Calculated properties

Q: What does DFT (LDA) give for SnGeBi2Sb2S8 (R3m) (remark: doubtful: it includes the strain energy of another functional's geometry)?
A: The energy of mixing from SnBiSbS4 and GeBiSbS4 in the R3m structure is 1.374 meV/atom.